Computed values

Q: What does DFT-r2SCAN give for P-for-Cu substitution at the Σ5 (310)[001] STGB of θ-CuAl2 (substituting for Cu on the boundary plane, one solute atom per 0.91 nm²) (remark: not checked against measurements)?
A: The segregation energy E_seg (zero: solute substituting in bulk CuAl2, negative: bound) is 0.13 eV.